Simulation summary

Task: estimate the ωB97X-D3(BJ) result for gaseous ScCl3(NMe3)⁺ (doublet, in loosely held pieces, cation of: trichloro(trimethylamine)scandium).
Answer: distance between the closest pair of scandium and chlorine atoms 2.263 angstrom and distance between Sc and N 3.942 angstrom